Task: estimate the HSEsol result for a (010) slab of K2AuAgO4 (Amm2, No. 38) (film 8.6 angstroms in thickness).
Answer: VBM depth below vacuum 4.89 eV

As measured, MoTe2 (P63/mmc) has an ionisation energy of 4.9 eV ((0001) face, photoemission).
Task: estimate the r2SCAN+rVV10 result for a nanosheet of MoTe2 (P-6m2, No. 187) (thickness of 4 layers).
Answer: VBM depth below vacuum 5.05 eV

Q: What does DFT-r2SCAN give for the (111) surface of Cs2ThI6 (Fm-3m) (20.6 Å film)?
A: The VBM depth below vacuum is 6.15 eV.

Q: What does TASK give for a nanosheet of MoSeTe (Imm2, No. 44) (thickness of 2 layers)?
A: The VBM depth below vacuum is 4.94 eV.